First-principles data

Q: What does r2SCAN + spin-orbit coupling give for SrBi2O4 (C2/m, #12)?
A: The spin splitting ΔE_VB is 0.00 meV, the spin-splitting parameter α of the valence band is 0.00 eV Å, the SOC-induced conduction-band spin splitting is 0.00 meV and the spin-splitting coefficient α for conduction electrons is 0.00 eV Å.

Task: estimate the r2SCAN + spin-orbit coupling result for LiPbInO4 (Imma).
Answer: spin splitting ΔE_VB 0.00 meV, spin-splitting parameter α of the valence band 0.00 eV Å, SOC-induced conduction-band spin splitting 0.00 meV and spin-splitting coefficient α for conduction electrons 0.00 eV Å

Q: What does r2SCAN + spin-orbit coupling give for BaSnS2 (P2_1/c, #14)?
A: The spin splitting ΔE_VB is 0.00 meV, the spin-splitting parameter α of the valence band is 0.00 eV Å, the SOC-induced conduction-band spin splitting is 0.00 meV and the spin-splitting coefficient α for conduction electrons is 0.00 eV Å.

Q: What does r2SCAN + spin-orbit coupling give for Rb3NaAg2Sb2 (Pm, #6)?
A: The spin splitting ΔE_VB is 14 meV, the spin-splitting parameter α of the valence band is 0.18 eV Å, the SOC-induced conduction-band spin splitting is 0.00 meV and the spin-splitting coefficient α for conduction electrons is 0.25 eV Å.

Task: estimate the r2SCAN + spin-orbit coupling result for hexagonal LaCl3.
Answer: spin splitting ΔE_VB 0.00 meV, spin-splitting parameter α of the valence band 0.00 eV Å, SOC-induced conduction-band spin splitting 0.00 meV and spin-splitting coefficient α for conduction electrons 0.00 eV Å

Task: estimate the r2SCAN + spin-orbit coupling result for LiCa2CuH6 (Fm-3m).
Answer: spin splitting ΔE_VB 0.00 meV, spin-splitting parameter α of the valence band 0.00 eV Å, SOC-induced conduction-band spin splitting 0.00 meV and spin-splitting coefficient α for conduction electrons 0.00 eV Å

Q: What does r2SCAN + spin-orbit coupling give for Li2SnF6 (P-31m, #162)?
A: The spin splitting ΔE_VB is 0.00 meV, the spin-splitting parameter α of the valence band is 0.00 eV Å, the SOC-induced conduction-band spin splitting is 0.00 meV and the spin-splitting coefficient α for conduction electrons is 0.00 eV Å.

Q: What does r2SCAN + spin-orbit coupling give for Ca2HfSnN4 (P2/m, #10)?
A: The spin splitting ΔE_VB is 0.00 meV, the spin-splitting parameter α of the valence band is 0.00 eV Å, the SOC-induced conduction-band spin splitting is 0.00 meV and the spin-splitting coefficient α for conduction electrons is 0.00 eV Å.

Task: estimate the r2SCAN + spin-orbit coupling result for C11H8AgN5O3 (P-1, #2).
Answer: spin splitting ΔE_VB 0.00 meV, spin-splitting parameter α of the valence band 0.00 eV Å, SOC-induced conduction-band spin splitting 0.00 meV and spin-splitting coefficient α for conduction electrons 0.00 eV Å

Task: estimate the r2SCAN + spin-orbit coupling result for K8(H6TeO6)(P8O24)·2H2O (P-1, #2).
Answer: spin splitting ΔE_VB 0.00 meV, spin-splitting parameter α of the valence band 0.00 eV Å, SOC-induced conduction-band spin splitting 0.00 meV and spin-splitting coefficient α for conduction electrons 0.00 eV Å

Q: What does r2SCAN + spin-orbit coupling give for RbSnIO6 (P6_322, #182)?
A: The spin splitting ΔE_VB is 0.00 meV and the SOC-induced conduction-band spin splitting is 0.00 meV.

Q: What does r2SCAN + spin-orbit coupling give for LiBiOS (Pca2_1, #29)?
A: The spin splitting ΔE_VB is 9 meV and the SOC-induced conduction-band spin splitting is 60 meV.